DFT results

We ran HSE06 on Ca₂MgAl₂Se₆ (P1, no. 1) and found that its mean distance from Ca to its 4 nearest neighbours is 2.857 Å.